compound & symmetry & case & method & remark & result \\
\hline
Mo-Co compound MoCo3 & No. 139 & constrained to the MoPt3 lattice & PBEsol+DMFT & - & maximum long-time d-shell magnetic moment in the paramagnetic phase 1.068 Bohr magnetons; highest instantaneous on-site magnetic moment of the d electrons 1.924 Bohr magnetons; quasiparticle mass renormalization 2.896 \\
V2MnS4Se2 & P3m1 & - & PBEsol+DMFT & - & maximum long-time d-shell magnetic moment in the paramagnetic phase 1.679 Bohr magnetons; highest instantaneous on-site magnetic moment of the d electrons 2.459 Bohr magnetons \\
Mg2MnN3 & P-1 & - & PBEsol+DMFT & - & maximum long-time d-shell magnetic moment in the paramagnetic phase 0.804 Bohr magnetons; highest instantaneous on-site magnetic moment of the d electrons 1.956 Bohr magnetons; quasiparticle mass renormalization 2.103 \\
Cr-Ni-Co-Al compound CrNiCo4Al2 & No. 166 & - & PBEsol+DMFT & - & maximum long-time d-shell magnetic moment in the paramagnetic phase 1.736 Bohr magnetons; highest instantaneous on-site magnetic moment of the d electrons 2.539 Bohr magnetons; quasiparticle mass renormalization 2.451 \\
Zr-V-Cr-Ir compound Zr8V3CrIr4 & No. 221 & - & PBEsol+DMFT & - & maximum long-time d-shell magnetic moment in the paramagnetic phase 1.929 Bohr magnetons; highest instantaneous on-site magnetic moment of the d electrons 2.547 Bohr magnetons \\
Ti-Cu compound Ti3Cu4 & No. 139 & - & PBEsol+DMFT & - & maximum long-time d-shell magnetic moment in the paramagnetic phase 0.376 Bohr magnetons; highest instantaneous on-site magnetic moment of the d electrons 1.699 Bohr magnetons; quasiparticle mass renormalization 1.336 \\
Ru-Rh-Ni-Cu compound RuRhNi2Cu8 & No. 139 & - & PBEsol+DMFT & - & maximum long-time d-shell magnetic moment in the paramagnetic phase 0.589 Bohr magnetons; highest instantaneous on-site magnetic moment of the d electrons 1.620 Bohr magnetons; quasiparticle mass renormalization 1.475 \\
cubic perovskite CuLaO3 & - & at 4 GPa & PBEsol+DMFT & - & maximum long-time d-shell magnetic moment in the paramagnetic phase 0.089 Bohr magnetons; highest instantaneous on-site magnetic moment of the d electrons 0.941 Bohr magnetons; quasiparticle mass renormalization 1.290 \\
Mg6MnAs2 & P-62m & +1.5% uniaxial strain along [0001] & PBEsol+DMFT & - & maximum long-time d-shell magnetic moment in the paramagnetic phase 3.133 Bohr magnetons; highest instantaneous on-site magnetic moment of the d electrons 3.258 Bohr magnetons \\
Fe-Pt-Ni compound Fe4Pt4Ni & No. 139 & at 4 GPa & PBEsol+DMFT & - & maximum long-time d-shell magnetic moment in the paramagnetic phase 2.365 Bohr magnetons; highest instantaneous on-site magnetic moment of the d electrons 2.688 Bohr magnetons \\
MgMoN2 (magnesium molybdenum nitride) & No. 166 & constrained to the MgTiN2 lattice & PBEsol+DMFT & - & maximum long-time d-shell magnetic moment in the paramagnetic phase 0.169 Bohr magnetons; highest instantaneous on-site magnetic moment of the d electrons 1.717 Bohr magnetons; quasiparticle mass renormalization 1.173 \\
NiTaF6 (nickel tantalum fluoride) & No. 225 & - & PBEsol+DMFT & doubtful: the run may have ended in a false, metastable or unconverged electronic or spin state & maximum long-time d-shell magnetic moment in the paramagnetic phase 1.956 Bohr magnetons; highest instantaneous on-site magnetic moment of the d electrons 1.971 Bohr magnetons \\
Nb-Rh-Co compound NbRh2Co & No. 123 & - & PBEsol+DMFT & - & maximum long-time d-shell magnetic moment in the paramagnetic phase 0.340 Bohr magnetons; highest instantaneous on-site magnetic moment of the d electrons 1.710 Bohr magnetons; quasiparticle mass renormalization 1.397 \\
Co-Ag-Al compound CoAg3Al3 & No. 160 & - & PBEsol+DMFT & - & maximum long-time d-shell magnetic moment in the paramagnetic phase 0.584 Bohr magnetons; highest instantaneous on-site magnetic moment of the d electrons 1.492 Bohr magnetons; quasiparticle mass renormalization 1.673 \\
MgCuZn2O4 & I-42m & on the lattice of MgCdZn2O4 & PBEsol+DMFT & - & maximum long-time d-shell magnetic moment in the paramagnetic phase 0.954 Bohr magnetons; highest instantaneous on-site magnetic moment of the d electrons 0.980 Bohr magnetons \\
ordered Hf0.5Ti0.5GeO4 & No. 82 & - & PBEsol+DMFT & - & maximum long-time d-shell magnetic moment in the paramagnetic phase 0.000 Bohr magnetons; highest instantaneous on-site magnetic moment of the d electrons 1.149 Bohr magnetons \\